First-principles data

DFT-HSE06 predicts that NiZrF6 (R-3m) (on the lattice of PdZrF6) has a largest spin moment on one atom of 1.841 μB.

WC gives MoPtNi₂ (I4̄m2) a calculated band gap of 0.00 eV.

PBEsol+DMFT predicts that MgTaNi2 (P4/mmm) (on the lattice of MgTaRh2) has a largest lasting moment of a d shell in the paramagnet of 0.065 μB, a largest instantaneous moment of a d shell of 1.019 μB and a mass enhancement of the quasiparticles of 1.180.

PBEsol+SOC predicts that Sc₃Pd₂Zn (P4/mmm) (remark: doubtful: the average over energy may be far from the value at the Fermi level itself, and can even change the other way) has a density of states within about 0.2 eV of the Fermi level of 0.637 states/eV per atom.